Mn4GaC2As(11-20) slab in P-6m2, no. 187, thickness t = 4.4 Å by DFT (PBEsol) -> density of states within about 0.2 eV of the Fermi level 0.621 states/eV per atom, spin polarisation near the Fermi level -24.74 %, largest spin moment on one atom 2.389 μB
Ti2WNi in P4/mmm, no. 123 by r2SCAN meta-GGA -> density of states within about 0.2 eV of the Fermi level 0.871 states/eV per atom, mean Fermi velocity 3.398 10⁵ m/s
orthorhombic Ti3Sn(110) slab, thickness t = 5.0 Å by r2SCAN+D3(BJ)+SOC -> density of states within about 0.2 eV of the Fermi level 1.671 states/eV per atom
BaMg2PtAu in I4mm by HSE06 hybrid DFT -> density of states within about 0.2 eV of the Fermi level 0.363 states/eV per atom
Sc3Rh2PdGa3(10-10) slab in P-62m, no. 189, thickness t = 6.2 Å by DFT (PBEsol) (remark: doubtful) -> density of states within about 0.2 eV of the Fermi level 0.740 states/eV per atom
ScPdP in P-62m, (10-10) surface, 17.0 Å film by HISS -> density of states within about 0.2 eV of the Fermi level 0.239 states/eV per atom
CoPt2Al4 in R-3m, no. 166 by OFR2 (remark: doubtful: the average over energy may be far from the value at the Fermi level itself, and can even change the other way) -> density of states within about 0.2 eV of the Fermi level 0.170 states/eV per atom
Mg4Au3Cu(11-20) slab in R-3m, no. 166, thickness t = 6.8 Å by HSE06 hybrid DFT -> density of states within about 0.2 eV of the Fermi level 0.282 states/eV per atom
Hf5Mn4Ga(110) slab in P4/mmm, no. 123, thickness t = 8.9 Å by r2SCAN meta-GGA -> density of states within about 0.2 eV of the Fermi level 0.881 states/eV per atom, spin polarisation near the Fermi level -23.33 %, largest spin moment on one atom 3.562 μB
BaCo2N2(101) slab in I4/mcm, no. 140, thickness t = 5.0 Å by HSE06 hybrid DFT (remark: doubtful) -> density of states within about 0.2 eV of the Fermi level 0.352 states/eV per atom
La3Pd3Ge in Imm2, (010) surface, 8.6 Å film by r2SCAN meta-GGA -> density of states within about 0.2 eV of the Fermi level 0.688 states/eV per atom
MoRuAl4 in Cmmm, no. 65 by WC -> density of states within about 0.2 eV of the Fermi level 0.900 states/eV per atom